Formula, Symmetry, Method, Computed bandgap energy [eV]
GaInScN₃, I4mm, rSCAN, 1.2